Simulation summary

compound & space group & method & mean bond length between the Co site and its 9 nearest neighbours [Å] \\
\hline
monoclinic Ce₂CoGe & P2₁/m, no. 11 & GGA-PBEsol & 2.819 \\